Simulation summary

formula  system  theory  remark  ¹⁷O C_Q [MHz]
amorphous InGaZnO4  O atom (bonded to 2 In and 1 Ga; 3.35 Å from the defect) at an O vacancy (charge +2; the missing O was bonded to 2 In and 1 Zn; nearest metals In at 1.9 Å, In at 2.3 Å, Zn at 2.4 Å, Ga at 3.4 Å and Ga at 3.5 Å)  LAK on r2SCAN geometries  such values missed their lab check; a learned potential made the glass; includes a lasting rearrangement of the glass  4.09